First-principles data

LAK on r²SCAN geometries run on amorphous InGaZnO4, Ga atom (bonded to 4 O; 3.04 Å from the defect) at an O vacancy holding two H (charge 0; as two H on metals; the missing O was bonded to 1 Ga and 3 Zn; nearest metals Zn at 1.7 Å, Zn at 1.9 Å, Zn at 2.5 Å, Ga at 3.1 Å and In at 3.4 Å) (remark: such values missed their lab check; a learned potential made the glass; the sign means little, as η is near 1) finished: ⁷¹Ga quadrupolar coupling constant C_Q = -17.9 MHz